Computed values

According to B3LYP-D4/C-PCM with no outer waters, [Ge(C6H5O3)(OH)4]⁻ in aqueous solution (octahedral, singlet, ligand bound by 1 carbonyl O and 1 phenolic O; ligand, in any protonation state: maltolate) has a O-H bond length of the most positive H of 0.968 Å, a zero-point energy of 409.6 kJ/mol and a coordination number of Ge of 6. At the B3LYP-D4/C-PCM with no outer waters level, aqueous [Ni(C5H7O2)2(H2O)2] (octahedral, triplet, ligand bound by 4 carbonyl O; ligand, in any protonation state: acetylacetonate) shows a O-H bond length of the most positive H of 0.971 Å, a zero-point energy of 712.9 kJ/mol and a coordination number of Ni of 6. At the B3LYP-D4/C-PCM with no outer waters level, [Hf(C6H8N3O2)(OH)3(H2O)] dissolved in water (capped octahedral, singlet, ligand bound by 1 amine N, 1 carboxyl O and 1 ring N, protonated at ring N; ligand, in any protonation state: L-histidinate) shows a O-H bond length of the most positive H of 0.972 Å, a zero-point energy of 563.5 kJ/mol and a coordination number of Hf of 7. According to B3LYP-D4/C-PCM with no outer waters, aqueous [Mo(C3H2O4)(H2O)4]⁺ (octahedral, quartet, ligand bound by 2 carboxyl O; ligand, in any protonation state: malonate) has a O-H bond length of the most positive H of 0.973 Å, a zero-point energy of 405.0 kJ/mol and a coordination number of Mo of 6.